Ba3Fe2O5 in Immm
functional: CHGNet 0.3.0 (machine-learned potential)
minimum optical phonon frequency ω_min at the Γ point (imaginary modes negative): -30.02 cm⁻¹

ZrPd5Ga in P4/mmm, -2% uniaxial strain along [001]
functional: HISS
cell volume per atom: 15.9 Å3/atom

trigonal VTi₂Si₂C₅ in #156
functional: HSE06
computed electronic band gap: 0.00 eV

cubic NiInSn in #216
functional: PBEsol
K0: 94 GPa